First-principles data

formula & system & theory & remark & result \\
\hline
[Si(C2H4NO2)(OH)4]⁻(aq) & trigonal bipyramidal, singlet, ligand bound by 1 amine N; ligand, in any protonation state: glycinate & ωB97M-V/SMD//B3LYP-D4 with no outer waters & - & highest occupied orbital eigenvalue εH -9.844 eV; lowest virtual orbital energy εL (possibly a diffuse state) 0.777 eV; implicit solvation energy -297.3 kJ/mol; magnitude of the dipole moment with the center of mass as origin 10.86 D \\
gaseous BBr3(SMe2) & name: tribromo(dimethyl sulfide)boron & ωB97X-D3(BJ) & - & net atomic charge of boron in the Hirshfeld scheme -0.01 e; Hirshfeld partial charge on each bromine atom -0.13 e; Hirshfeld charge on the dimethyl sulfide ligand 0.41 e \\
gaseous Zr(OtBu)3⁺ & singlet, cation of: tris(tert-butoxo)zirconium & ωB97X-D3(BJ) & - & distance from the zirconium centre to a ligand oxygen atom 1.870 Å; smallest O–Zr–O bond angle 111 °; max. bond angle O-Zr-O 112 ° \\
CCCHCHCHCHCHCO(ads) on Cu(111) & - & r2SCAN+rVV10//rev-vdW-DF2 & the same calculation in rev-vdW-DF2 missed its lab check & energy of formation from CH4(g), H2O(g) and H2(g) 12.55 eV \\
ζ-Nb2O5 & substitutional chromium on the niobium site, atoms exchanged with reservoirs of the pure elements & HSE & a hybrid suits this metal reservoir poorly; not checked against measurements & defect formation energy at mid-gap 4.57 eV; ground-state defect charge for EF − EV = Eg/2 -2 e; defect formation energy ΔHD,q (q = +1, EF = EV) 3.93 eV; defect formation energy ΔHD,q (q = 0, EF = EV) 5.18 eV; defect formation energy ΔHD,q (q = -1, EF = EV) 6.91 eV; defect formation energy ΔHD,q (q = -2, EF = EV) 8.74 eV \\
initially bare anatase TiO2(101), after replacing 5.2 O per nm² by 2 F each & 1.16 nm² cell & r2SCAN+rVV10 & - & valence band maximum of the slab relative to vacuum -9.56 eV; vacuum-aligned CBM energy of the slab -6.83 eV \\
AlI adspecies on the Al termination of Al3Ta(110) & - & detailed balance with unit sticking on optB88-vdW//rev-vdW-DF2 & the same calculation in rev-vdW-DF2 missed its lab check on binding energies; the surface itself rearranges; some starts fell apart, so it may be short-lived & log10(k_des/s⁻¹) at 200 °C -0.2; log10(k_des/s⁻¹) at 300 °C 2.6; log10(k_des/s⁻¹) at 400 °C 4.6 \\
a-SiO2 (4.1 OH/nm²) & reaction O-H* + HfCp(NMe2)3 → O-Hf(C5H5)(NMe2)2* + HNMe2 (HfCp(NMe2)3 = (cyclopentadienyl)tris(dimethylamido)hafnium) at a full inhibitor layer of butylphosphonic acid (bound by BuPO3H2 + OH* → PC4H10O3* + H2O; 3.4 per nm²), less one molecule per cell,, cell footprint 1.45 nm², gas pressure set to 10 Pa & transition-state theory on r2SCAN+rVV10 & not checked against measurements; a spectator ligand has slipped on or left its metal; one patch of a glass that a learned potential made; the slab has a lower form; with estimated vibrations & log10 of the net rate per site in s⁻¹ at 150 °C, ignoring competing reactions -8.5; log10 of the net rate per site in s⁻¹ at 250 °C, ignoring competing reactions -7.8; log10 of the net rate per site in s⁻¹ at 350 °C, ignoring competing reactions -7.3 \\
the aqueous equilibrium [HfF3(H2O)5]⁺ + F⁻ ⇌ [HfF4(H2O)2] + 3 H2O & - & PBE0-D3(BJ)/SMD//B3LYP-D4 with 12 explicit outer waters & the same calculation in ωB97M-V/SMD missed its lab check; the method's mean absolute error on like measurements is 2.2 log units & log10 K_assoc at T = 25 °C 7.1 \\
clean α-Al2O3(0001) surface & etch step CF4(g) → CF2 (on 1 O) + 2 F (each on 1 Al) (CF4 breaking its C-F bond), 1.37 nm² surface cell & rev-vdW-DF2//r2SCAN+rVV10 & not checked against measurements & E_ads before reaction (negative = bound) -0.31 eV; reaction energy from the separated reactants to the product -2.43 eV \\
polar Pca2₁ phase of HfO2 with 6.25 cat.% La and 3.12 cat.% Mo & fully relaxed Hf29La2MoO64 supercell, one special quasi-random structure & GGA-PBEsol & not checked against measurements & bulk modulus (Voigt–Reuss–Hill average) 198 GPa; shear modulus (Voigt–Reuss–Hill average) 100 GPa \\
F on O's site in amorphous In-Ga-Zn oxide (In:Ga:Zn = 3:1:1) & at an O site originally bonded to In at 2.03 Å, In at 2.06 Å, In at 2.09 Å & DD-PBE0 & a learned potential made the glass; not checked against measurements; one site in one model; includes a lasting rearrangement of the glass & trap depth Ec − Et (+/−) -0.94 eV \\